(0001)-oriented wurtzite Al0.67Sc0.33N between shorted (111)-oriented aluminum electrodes, 8 cation planes thick, ordered alloy with zigzag chains of the rarer cation, fcc Al strained to fit the film, abrupt single-domain model, with 1 N removed and 1 O added for each outermost cation at its top interface
functional: r2SCAN+rVV10
remark: not checked against measurements; an electrode reconstructed
energy difference between the polarities (polarized up minus down): 0.39 J/m²

a shorted capacitor of tetragonal (P4mm) BaTiO3 (001) between Ir(001) electrodes, 16 cation planes thick, ending in TiO2 below and BaO above, fcc Ir strained to fit the film, abrupt single-domain model
functional: RPBE on r2SCAN+rVV10 geometries
remark: not checked against measurements
energy difference between the polarities (polarized up minus down): -1.23 J/m²

TiN/Al0.67Sc0.33N/TiN stack in short circuit ((0001)-oriented wurtzite film, Ti-terminated (111) electrodes), 8 cation planes thick, ordered alloy with zigzag chains of the rarer cation, rock-salt TiN strained to fit the film, single domain, with 1/3 N added for each outermost cation at its top interface
functional: r2SCAN+rVV10
remark: not checked against measurements; the electrode is strained by up to 5.6%; an interface reacted
energy difference between the polarities (polarized up minus down): -0.67 J/m²

(0001)-oriented wurtzite Al0.67Sc0.33N between shorted (111)-oriented platinum electrodes, 8 cation planes thick, ordered alloy with zigzag chains of the rarer cation, fcc Pt strained to fit the film, abrupt single-domain model, with 1/3 N added for each outermost cation at its top interface
functional: PBEsol with a finer k-mesh on r2SCAN+rVV10 geometries
remark: not checked against measurements
energy difference between the polarities (polarized up minus down): -0.26 J/m²

SrRuO3/t-PbTiO3 (P4mm)/SrRuO3 (001) junction with SrO-terminated electrodes at zero bias (short circuit), 17 cation planes thick, ending in TiO2, cubic perovskite SrRuO3 strained to fit the film, abrupt single-domain model, with Zr in place of all the outermost cations at its top interface
functional: RPBE on r2SCAN+rVV10 geometries
remark: not checked against measurements
energy difference between the polarities (polarized up minus down): 0.39 J/m²

(001)-oriented polar orthorhombic Hf0.5Zr0.5O2 (space group Pca2_1) between short-circuited titanium-terminated TiN(111) electrodes, 8 cation planes thick, ordered alloy, rock-salt TiN strained to fit the film, abrupt single-domain model, polarization counted from cubic fluorite, with 1/2 N added for each outermost cation at its top interface
functional: PBEsol with a finer k-mesh on r2SCAN+rVV10 geometries
remark: not checked against measurements
energy difference between the polarities (polarized up minus down): 0.01 J/m²

short-circuited W(110)/Hf0.5Zr0.5O2(001)/W(110) capacitor with a polar Pca2_1 film, 8 cation planes thick, ordered alloy, bcc W strained to fit the film, abrupt single-domain model, polarization counted from cubic fluorite, with 1/2 O removed for each outermost cation at its top interface
functional: spin-polarized r2SCAN+rVV10 on geometries relaxed without spin
remark: not checked against measurements
energy difference between the polarities (polarized up minus down): 0.22 J/m²

Pt(001)/P4mm-PbTiO3(001)/Pt(001) junction in short circuit, 17 cation planes thick, ending in PbO, fcc Pt strained to fit the film, abrupt single-domain model, with Sr in place of all the outermost cations at its top interface
functional: PBEsol with a finer k-mesh on r2SCAN+rVV10 geometries
remark: not checked against measurements
energy difference between the polarities (polarized up minus down): 0.39 J/m²

SrRuO3/t-BaTiO3 (P4mm)/SrRuO3 (001) junction with SrO-terminated electrodes at zero bias (short circuit), 17 cation planes thick, ending in TiO2, cubic perovskite SrRuO3 strained to fit the film, abrupt single-domain model, with Zr in place of all the outermost cations at its top interface
functional: RPBE on r2SCAN+rVV10 geometries
remark: not checked against measurements
energy difference between the polarities (polarized up minus down): -0.06 J/m²

IrAl(001)/PbTiO3(001)/IrAl(001) capacitor (P4mm film, Ir-terminated electrodes) under short-circuit boundary conditions, 16 cation planes thick, ending in TiO2 below and PbO above, CsCl-type IrAl strained to fit the film, abrupt single-domain model
functional: PBEsol on r2SCAN+rVV10 geometries
remark: not checked against measurements; the electrode is strained by up to 8.3%
energy difference between the polarities (polarized up minus down): -0.56 J/m²

a shorted capacitor of wurtzite Al0.67Sc0.33N (0001) on Ti-ended TiN(111) and under Ru(0001), 8 cation planes thick, ordered alloy with zigzag chains of the rarer cation, rock-salt TiN and hcp Ru strained to fit the film, abrupt single-domain model
functional: PBEsol with a finer k-mesh on r2SCAN+rVV10 geometries
remark: not checked against measurements; the bottom electrode is strained by up to 5.6%
energy difference between the polarities (polarized up minus down): -1.46 J/m²

short-circuited Mo(110)/Hf0.5Zr0.5O2(001)/Mo(110) capacitor with a polar Pca2_1 film, 8 cation planes thick, ordered alloy, bcc Mo strained to fit the film, single domain, polarization counted from cubic fluorite, with Si in place of all the outermost cations at its top interface
functional: PBEsol with a finer k-mesh on r2SCAN+rVV10 geometries
remark: not checked against measurements; an interface reacted
energy difference between the polarities (polarized up minus down): 0.14 J/m²

short-circuited Ru(0001)/Hf0.5Zr0.5O2(111)/Ru(0001) capacitor with a polar Pca2_1 film, 6 cation planes thick, ordered alloy, hcp Ru strained to fit the film, abrupt single-domain model, polarization counted from cubic fluorite, with 1/2 O added and 1/2 H added for each outermost cation at its top interface
functional: PBEsol with a finer k-mesh on r2SCAN+rVV10 geometries
remark: not checked against measurements
energy difference between the polarities (polarized up minus down): -0.42 J/m²

V(001)/P4mm-PbTiO3(001)/V(001) junction in short circuit, 16 cation planes thick, ending in TiO2 below and PbO above, bcc V strained to fit the film, abrupt single-domain model
functional: r2SCAN+rVV10
remark: not checked against measurements; the electrode is strained by up to 7.9%
energy difference between the polarities (polarized up minus down): -0.03 J/m²